Computed values

Within r²SCAN, a (110) thin film of Ag3Al7 (about 12 Å thick ({551} on the underlying cubic axes), with Sn for the outermost Al) (remark: doubtful) is found to have a D(E) averaged from about 0.2 eV below to about 0.2 eV above E_F of 0.317 states/eV per atom.

Within WC, a neutral K vacancy (site 2 of 2) in ferroelectric α-K2ZnBr4 (P21) (28-atom cell) is found to have a calculated width of the largest electronic gap close to E_F of 4.139 eV and a calculated energy gap between occupied and unoccupied states of 0.000 eV.